DFT results

- Fe3Ir4Al (P-3m1): DFT (r2SCAN) volume 13.4 Å³/atom
- neptunium selenide NpSe3 (P2_1/m): DFT (r2SCAN) volume 28.3 Å³/atom